| crystal | symmetry | system | functional | result |
|---|---|---|---|---|
| tetragonal KHgF | P4/nmm | - | SCAN | calculated smallest direct gap 2.235 eV |
| monoclinic KSeO₂H | P2₁/m | same cell size and shape as KSeO₂F | DFT (PBEsol) | lowest optical phonon at the zone centre (negative if imaginary) 55.94 cm⁻¹ |